When tetragonal KSrZr₂O₆ (potassium strontium zirconium oxide) (P4/mmm) is calculated with HSE (remark: without LO-TO splitting), the top optical phonon is 760 cm-1.